1. an Al vacancy near the interface of SiO2 on the polar faces of Al0.25Ga0.75N, 3.1 Å into the Al0.25Ga0.75N from interface 1, the metal face, (0001), of Al0.25Ga0.75N against SiO2, at a site bonded to 4 N: HSE06 hybrid DFT (remark: one site in one model; a metastable level; the defect moves or rebonds away from this site; a broken-symmetry spin state; this method missed its lab check; includes rebonding) optical (vertical) defect level for charge +2 → +1, referenced to the valence band edge of Al0.25Ga0.75N 2.44 eV, energy gained by relaxing the defect in charge state +1 from the geometry of charge state +2 1.84 eV, 1D configuration coordinate offset ΔQ, charge states +2/+1 10.8 amu^½ Å
2. chlorinated monoclinic HfO2(-111) surface at a Cl coverage of 9.2 nm⁻², top Hf atom (originally bonded to 4 O and 3 Cl) carrying 3 OH (the surface has 3 Cl fewer), 1.31 nm² slab cell: r2SCAN+rVV10 (remark: a state may be metastable; includes the strain of a crowded layer) Bader charge q of the hafnium atom 2.73 e, Σq_Bader over the ligands -2.02 e, Δz of the Hf atom (positive outward) 0.25 angstrom, minimum bond length of the Hf atom to the surface 2.10 angstrom, Nb(Hf–surface), remaining 4